First-principles data

[r2SCAN+rVV10] Gd3Pd4Si4 (Immm), (107) surface: γ_surf = 1.53 J/m²
[r2SCAN] Ba₂SrOsO₆ (P1̄, #2): largest local moment = 0.84 Bohr magnetons, magnetic polarization J = 0.00 T, abs(P(EF)) = 0.00 %, magnetic energy difference ΔE = E_other − EFM (lowest-energy other order) = -7 meV per magnetic atom
[the study of a defect (r2SCAN, against HSE06's band edges)] MgSbF5 (P21/c), Sn on Mg's site: mid-gap defect formation energy in the most favourable chemical-potential limit = 0.81 eV
[r2SCAN] NaNb₃O₈ (P2₁/c, #14): heat of formation = -2.85 eV atom⁻¹